Simulation summary

AgZn5 in Cmmm (-2.4% biaxial strain in the (001) plane) was studied in PBEsol, where its density of states within about 0.2 eV of the Fermi level equals 0.297 states/eV per atom and its mean in-plane stress, positive in tension equals -3.062 GPa. Within SCAN, B3 Cr2 in Cmcm, No. 63 is found to have a density of states within about 0.2 eV of the Fermi level of 0.560 states/eV per atom. In1 Mn2 Rh3 in P4/mmm, No. 123 (uniaxial strain ∥ [001]: +1.6%) was studied in LDA (VWN), where its density of states within about 0.2 eV of the Fermi level equals 0.645 states/eV per atom, its spin polarisation near the Fermi level equals 74.54 % and its largest spin moment on one atom equals 3.353 μB. Ge2 Ta2 W1 in P4/mbm, No. 127 (+3% biaxial strain parallel to (001), zero out-of-plane strain) was studied in r2SCAN, where its density of states within about 0.2 eV of the Fermi level equals 0.536 states/eV per atom and its mean in-plane stress, positive in tension equals 13.14 GPa. Cd6 La1 Sc1 in P4/mmm, No. 123 (-1.6% (001) biaxial strain) was studied in r2SCAN, where its density of states within about 0.2 eV of the Fermi level equals 0.339 states/eV per atom, its energy relative to the unstrained cell equals 1.904 meV/atom and its mean in-plane stress, positive in tension equals -1.060 GPa. Fe1 I1 Y1 in P-3m1, No. 164 (in the unit cell of YGaI) was studied in LDA, where its density of states within about 0.2 eV of the Fermi level equals 0.424 states/eV per atom, its spin polarisation near the Fermi level equals -53.28 % and its largest spin moment on one atom equals 1.374 μB. Within LDA, Ga2 Mn2 Se5 in P-3m1, No. 164 (remark: not the ground state) is found to have a density of states within about 0.2 eV of the Fermi level of 0.393 states/eV per atom, a shear modulus (Hill average) of 21.24 GPa, a Young's modulus (Hill average) of 54.82 GPa, an elastic constant C11 of 94.01 GPa, an elastic constant C12 of 37.60 GPa and an elastic constant C13 of 19.85 GPa. Within r2SCAN+rVV10, Al1 Fe1 La2 S6 in Fm-3m, No. 225 is found to have a density of states within about 0.2 eV of the Fermi level of 0.452 states/eV per atom, a spin polarisation near the Fermi level of -24.49 % and a largest spin moment on one atom of 3.218 μB. Within r2SCAN, Ag1 Au1 Ni1 Sn1 in P3m1, No. 156 (at 2.5 gigapascals) is found to have a density of states within about 0.2 eV of the Fermi level of 0.347 states/eV per atom and a mean Fermi velocity of 6.442 10⁵ m/s. Ag2YAsO4 in P2/m (on the lattice of Na2YAsO4) was studied in r2SCAN, where its density of states within about 0.2 eV of the Fermi level equals 0.025 states/eV per atom. Within LDA (VWN), La1 Ru2 Zr2 in I4/mmm, No. 139 (remark: doubtful) is found to have a density of states within about 0.2 eV of the Fermi level of 0.920 states/eV per atom. Within r2SCAN, Hf2W2C3 in C2/m is found to have a density of states within about 0.2 eV of the Fermi level of 0.380 states/eV per atom.